Calculated properties

GGA-PBEsol run on MnFePtNi (P4mm), neutral Ni vacancy, 32-atom cell, from the pure elements finished: energy of formation = 1.86 eV
PBE+D3(BJ) run on Sb2OTe2 (#12), neutral Sb-on-Te antisite (site 2 of 2), 30-atom simulation cell, with respect to the elemental phases finished: energy of formation = 0.76 eV
PBE+D3(BJ) run on Ga5AlAs6 (#146), neutral As-on-Al antisite, 48-atom simulation cell, with respect to the elemental phases (remark: doubtful: it includes the strain energy of another functional's geometry) finished: energy of formation = 2.09 eV
PET-OMat-S (machine-learned potential) run on MgZn5O6 (#8), neutral Zn self-interstitial, 24-atom simulation cell, with respect to the elemental phases finished: energy of formation = 3.76 eV
GGA-PBEsol run on chalcopyrite ZnGeP2 (I-42d), neutral Cu interstitial, 32-atom cell, from the pure elements finished: energy of formation = 1.71 eV
PET-OMat-S (machine-learned potential) run on Sn3Ge3Si4 (#8), neutral Si-on-Ge antisite (next to 1 Ge and 3 Si), 30-atom simulation cell, with respect to the elemental phases finished: energy of formation = 0.13 eV
GGA-PBEsol run on Al2SiO5 (#58), neutral O vacancy defect (site 2 of 4), 32-atom simulation cell, with respect to the elemental phases finished: energy of formation = 5.78 eV
r²SCAN run on Hf4ZrN5 (#87), neutral N vacancy defect (next to 4 Hf and 2 Zr), 30-atom simulation cell, with respect to the elemental phases finished: energy of formation = 3.55 eV
DFT-LDA run on Pb2SSe (R-3m), neutral S-on-Pb antisite, 28-atom cell, from the pure elements (remark: doubtful: it includes the strain energy of another functional's geometry) finished: energy of formation = 2.32 eV
r²SCAN run on Ru3RhAl4 (#229), neutral Al vacancy defect, 32-atom simulation cell, with respect to the elemental phases (remark: doubtful) finished: energy of formation = 4.58 eV
GGA-PBEsol run on Ca2GeO4 (#14), neutral O vacancy defect (site 4 of 4), 28-atom simulation cell, with respect to the elemental phases finished: energy of formation = 3.65 eV
MACE-MPA-0 (machine-learned potential) run on Sr3P4 (#1), neutral Sr vacancy defect (site 2 of 2), 28-atom host supercell, P-rich regime finished: energy of formation = 0.80 eV